DFT results

[DFT (r2SCAN)] amorphous InGaZnO₄ with a low mass density of 5.24 g cm⁻³, H atom (of a hydroxyl; nearest O at 0.976 and 2.00 Å; its O has Zn at 2.08 Å (which has 4 O), In at 2.21 Å (6 O), In at 2.47 Å (6 O)) at an O vacancy holding two H (charge +2; as one H on metal and a hydroxyl; the missing O was bonded to 1 In, 1 Ga and 1 Zn; nearest metals Ga at 1.6 Å, Zn at 2.0 Å, Zn at 3.0 Å, In at 3.0 Å and In at 3.6 Å) (remark: such values missed their lab check, which had only other elements; a learned potential made the glass): C_Q (e²qQ/h) of ²H = 0.267 MHz, quadrupole asymmetry parameter η = 0.05